Simulation summary

Crystal & System & Theory & Remark & s-like net spin within the atom's PAW radius [electrons] & Atomic p spin population (PAW sphere) [electrons] \\
\hline
InGaZnO$_{4}$ (amorphous, low density, 5.53 g/cm³) & O atom (neighbours Ga at 1.85 Å (which has 4 O), In at 2.08 Å (5 O), In at 2.19 Å (4 O); 3.0 Å from the defect) at an O vacancy holding one H (charge 0; as H on metal; the missing O was bonded to 2 In and 1 Ga; nearest metals In at 1.9 Å, Ga at 2.0 Å, In at 2.2 Å, Zn at 3.9 Å and Zn at 3.9 Å) & DFT (r2SCAN) & a learned potential made the glass; this form is never the stable one in HSE06 & 0.007 & 0.049 \\